Simulation summary

Task: estimate the rev-vdW-DF2 result for Al(CH3CH(CH2)CH3)2(iPr-amd) adsorbed on Al/Co-terminated CoAl(110) (iPr-amd: N,N'-diisopropylacetamidinate).
Answer: longest Al-C bond length in the adsorbate 2.45 Å, r_max(C–C), adsorbate-internal bonds 1.55 Å, d_Al–H of the adsorbed species 2.00 Å, d_C–H of the adsorbed species 1.16 Å, longest C-N bond length in the adsorbate 1.52 Å and d_Al–N of the adsorbed species 2.01 Å

Task: estimate the rev-vdW-DF2 result for Al(CH3CH(CH2)CH3)2(iPr-amd) adsorbed on Al-terminated θ-CuAl2(001) (iPr-amd: N,N'-diisopropylacetamidinate).
Answer: longest Al-C bond length in the adsorbate 2.37 Å, r_max(C–C), adsorbate-internal bonds 1.54 Å, d_Al–N of the adsorbed species 1.95 Å and longest C-N bond length in the adsorbate 1.46 Å